Computed values

Compound & Case & Functional & Remark & Relative activation energy for vacancy hopping vs Ta (barrier difference less binding) [eV] \\
\hline
beryllium in place of an tantalum atom in amorphous Ni₅₀Ta₅₀ & mean over sites & RPBE on r2SCAN geometries & the same calculation in r2SCAN missed its lab check; a learned potential made the glass; some hops differ from the host atom's; only 2 sites gave a value; sites were chosen for an easy hop of the host's atom & 0.56 \\